Calculated properties

[r2SCAN+rVV10] Pb-doped polar orthorhombic ZrO₂ (Pca2₁) with Pb on 9.38% of cation sites and charge-compensating vacancies on 4.69% of O sites, relaxed lattice parameters and positions (zero stress), one Zr₂₉Pb₃O₆₁ SQS, no configurational averaging: mean Bader net atomic charge on lead = 1.36 e, mean Bader net atomic charge on zirconium = 2.67 e, mean Bader net atomic charge on oxygen = -1.34 e